Computed values

According to PET-OMat-S (machine-learned potential), Hg4Mg4SeSTe6 in #8 has a GH of 12.75 GPa, an E_VRH of 34.18 GPa, a highest Gamma-point phonon wavenumber of the calculated cell of 326.4 cm-1, an energy of mixing ΔE_mix (reference states: Mg2Hg2STe3 and Mg2Hg2SeTe3, both in space group P3m1) of -0.242 meV/atom, a Poisson's ratio (Hill) of 0.341 and a polycrystalline longitudinal elastic wave velocity vl of 3.099 km s⁻¹. At the DFT-PBEsol level, the potassium chromium osmium oxide KCrOsO6 in #149 (remark: not the ground state; doubtful) shows a GH of 23.33 GPa, an E_VRH of 61.44 GPa, a stiffness matrix element C11 of 166.3 GPa, a stiffness matrix element C12 of 96.66 GPa, a stiffness matrix element C13 of 21.29 GPa and a stiffness matrix element C33 of 42.50 GPa. At the PET-OMat-S (machine-learned potential) level, LaB2 in P6/mmm shows a GH of 135.6 GPa, an E_VRH of 308.8 GPa, a stiffness matrix element C11 of 292.1 GPa, a stiffness matrix element C12 of 34.72 GPa, a stiffness matrix element C13 of 81.78 GPa and a stiffness matrix element C33 of 305.4 GPa. According to PET-OMat-S (machine-learned potential), Nb3ZnMgIn intermetallic in #139 has a GH of 39.47 GPa, an E_VRH of 106.9 GPa, a highest Gamma-point phonon wavenumber of the calculated cell of 280.9 cm-1, an energy of mixing ΔE_mix (reference states: Nb3ZnIn2 and Nb3ZnMg2, both in space group P4/mmm) of -66.86 meV/atom and a Poisson's ratio (Hill) of 0.354. At the DFT-PBEsol level, the yttrium silver telluride YAgTe2 in #113 shows a GH of 23.37 GPa, an E_VRH of 59.94 GPa, a stiffness matrix element C11 of 67.90 GPa, a stiffness matrix element C12 of 30.71 GPa, a stiffness matrix element C13 of 38.66 GPa and a stiffness matrix element C33 of 61.78 GPa. At the PET-OMAD-S (machine-learned potential) level, Al2PSb in #31 shows a GH of 31.86 GPa, an E_VRH of 81.96 GPa, a Poisson's ratio (Hill) of 0.286, an empirical Vickers hardness estimate of 4.811 GPa, a polycrystalline longitudinal elastic wave velocity vl of 5.489 km s⁻¹ and a transverse acoustic velocity vT in polycrystalline form of 3.004 km s⁻¹. At the SevenNet-l3i5 (machine-learned potential) level, the yttrium iron boride YFeB in #129 shows a GH of 44.09 GPa, an E_VRH of 111.1 GPa, a stiffness matrix element C11 of 184.7 GPa, a stiffness matrix element C12 of 36.51 GPa, a stiffness matrix element C13 of 48.20 GPa and a stiffness matrix element C33 of 91.43 GPa. According to DFT-PBEsol, perovskite TaKO3 has a GH of 128.8 GPa, an E_VRH of 319.1 GPa, a Poisson's ratio (Hill) of 0.239, a polycrystalline longitudinal elastic wave velocity vl of 7.321 km s⁻¹, a transverse acoustic velocity vT in polycrystalline form of 4.287 km s⁻¹ and a Debye temperature from elastic wave velocities of 606.5 K. In experiments on it, the shear modulus is 124 GPa, the Young's modulus is 316 GPa, the Poisson's ratio is 0.27 and the Debye temperature is 594 K (cubic perovskite, from elastic constants).